First-principles data

With DFT (r2SCAN), we obtain for HfTiNi2Sn2 (Pm) an average Bader volume per Hf atom of 14.8 Å3, an average Bader volume per Ti atom of 11.5 Å3, an average Bader volume per Ni atom of 17.2 Å3 and an average Bader volume per Sn atom of 23.6 Å3.
With DFT (r2SCAN), we obtain for Sr5Zn4 (C2/m) an average Bader volume per Sr atom of 26.8 Å3 and an average Bader volume per Zn atom of 43.8 Å3.